MgPb$_3$S$_4$ in R$\bar{3}$m, no. 166, point defect $\mathrm{V_{Pb}}^{×}$ (site 2 of 2), 32 atoms per supercell, pure elements as reference by OFR2 -> defect formation energy 2.29 eV
NiAg$_8$ in I4/mmm, no. 139, point defect $\mathrm{Pd_{Ag}}$ (next to 10 Ag and 2 Ni), 1/24 substitution by r2SCAN -> unit-cell edge length a 8.562 Å, lattice constant c 4.024 Å, average bond length at the dopant site (12 nearest neighbors) 2.829 Å, change in average atomic volume -0.629 %
TaNb$_3$W$_3$Mo in R3m, no. 160, point defect $\mathrm{Nb_{W}}^{×}$ (next to 1 Mo, 4 Nb, 3 Ta and 6 W), 32 atoms per supercell, pure elements as reference by r2SCAN -> defect formation energy 0.12 eV
Cu$_2$InSn in Pmmn, no. 59 by PBEsol -> bulk modulus K 92 GPa
NaAcFeH$_6$ in P3m1, no. 156, point defect $\mathrm{V_{H}}^{×}$ (site 1 of 2), 27 atoms per supercell, pure elements as reference by PBEsol -> defect formation energy 1.39 eV
Ga$_3$N$_2$P in P3m1, no. 156, point defect $\mathrm{In_{Ga}}$ (next to 1 N), 1/12 substitution by HSE06 -> DOS within ~0.4 eV of E$_F$ 0.053 states/eV per atom
CrZrTaC$_3$ in Imm2, no. 44 by PBEsol+DMFT -> largest lasting magnetic moment of any d shell in the paramagnetic regime 2.009 Bohr magnetons, maximum equal-time d-shell moment 2.606 Bohr magnetons
HfSiO$_4$ in I4$_1$/amd, no. 141, point defect $\mathrm{Cd_{Si}}$, 1/6 substitution by DSH -> theoretical ε(lowest unoccupied) − ε(highest occupied) 4.157 eV, net spin magnetic moment per cell 2 Bohr magnetons, highest spin magnetic moment among all atomic sites 0.565 Bohr magnetons
BaSrMgH$_6$ in P3m1, no. 156 by r²SCAN+D3(BJ) -> volume per atom 12.9 Å³/atom
CaZrIr2 in P4/mmm, (110) surface, 9.1 Å film by LDA (remark: doubtful) -> DOS within ~0.2 eV of E$_F$ 0.833 states/eV per atom
Ta$_7$Mo, (100) slab, approx. thickness: 9 Å, orientation: {110} (parent cubic basis) by PBEsol -> DOS within ~0.2 eV of E$_F$ 1.105 states/eV per atom
CsGaCl$_3$(010) surface in P$\bar{1}$, no. 2, t$_{film}$ = 13.3 Å by HSE06 -> theoretical electronic band gap 5.05 eV
In4As3Sb in P-4m2, neutral Sb vacancy, 32-atom cell, from the pure elements by MS-PBEl (remark: doubtful: it includes the strain energy of another functional's geometry) -> defect formation energy 2.00 eV
Ag2HgSe2 in C2/m, neutral F interstitial, 35-atom cell, from the pure elements by r²SCAN+D3(BJ) -> defect formation energy -1.81 eV
CaSbO$_4$ in P$\bar{1}$, no. 2 by r2SCAN -> theoretical electronic band gap 3.31 eV
PuCo2Si2 in Fmmm by r2SCAN -> DOS within ~0.4 eV of E$_F$ 0.753 states/eV per atom, highest spin magnetic moment among all atomic sites 4.858 Bohr magnetons
Sc$_2$Ni$_2$In(100) surface in P4/mbm, no. 127, t$_{film}$ = 7.1 Å by LDA -> workfunction 3.55 eV
Sn$_2$S$_3$ in C2/m, no. 12 by LDA -> DOS within ~0.4 eV of E$_F$ 0.350 states/eV per atom
CsAsH(010) surface in C2/m, no. 12, t$_{film}$ = 11.3 Å by PET-OMAD-S (machine-learned potential) -> surface energy σ 0.31 J m⁻²
Hf3VO8 in C2/m, neutral H interstitial, 36-atom cell, from the pure elements by HSE06 (remark: doubtful: it includes the strain energy of another functional's geometry) -> defect formation energy -0.61 eV
TaAs(10$\bar{1}$0) surface in P6$_3$/mmc, no. 194, t$_{film}$ = 8.7 Å by r2SCAN -> DOS within ~0.2 eV of E$_F$ 0.654 states/eV per atom
Fe2IrRh6 in C2/m, (001) surface, 6.4 Å film by r2SCAN -> workfunction 4.93 eV
K$_2$SrSnBr$_6$ in R3, no. 146 by HSE06 -> theoretical largest gap near E$_F$ 4.168 eV, theoretical ε(lowest unoccupied) − ε(highest occupied) 4.168 eV
MgScS$_2$(11$\bar{2}$0) surface in R$\bar{3}$m, no. 166, t$_{film}$ = 5.4 Å by HSE06 (remark: doubtful: it includes the strain energy of another functional's geometry) -> surface energy σ 1.00 J m⁻²
Cs$_2$LiSb(010) surface in Cmcm, no. 63, t$_{film}$ = 17.5 Å by r2SCAN -> electron affinity 1.67 eV
Sc5Ge2Te2 in Cmce, neutral Sc vacancy (14-fold site), 36-atom cell by HSE06 -> DOS within ~0.4 eV of E$_F$ 0.577 states/eV per atom
tetragonal AgInS$_2$, point defect $\mathrm{Mo_{Ag}}$, 1/8 substitution by mTASK (remark: doubtful) -> net spin magnetic moment per cell 0.926 Bohr magnetons
KLi2LuSb2 in P-3m1, no. 164, sodium incorporated on the lithium sublattice, substituted fraction x = 1/18 by PET-OMAD-S (machine-learned potential) -> substitution energy E$_{sub}$ 0.46 eV
Ti$_6$C$_5$O(010) surface in C2/m, no. 12, t$_{film}$ = 13.6 Å by PBEsol -> theoretical electronic band gap 0.00 eV
Ni2PdSi4 in Cm by r2SCAN -> volume per atom 13.7 Å³/atom
FeCo$_3$Ni$_3$(11$\bar{2}$0) surface in R3m, no. 160, t$_{film}$ = 6.1 Å by PBEsol -> DOS within ~0.2 eV of E$_F$ 1.243 states/eV per atom, spin polarization P close to the Fermi level -72.80 %, highest spin magnetic moment among all atomic sites 2.942 Bohr magnetons
Ni$_2$AuIn$_4$, (10$\bar{1}$1) slab, film thickness ~7 Å, plane indexed on the ordered lattice, Bi replacing the outermost In atoms by PBEsol+DMFT -> largest lasting magnetic moment of any d shell in the paramagnetic regime 0.057 Bohr magnetons, maximum equal-time d-shell moment 0.952 Bohr magnetons, quasiparticle mass renormalization 1.132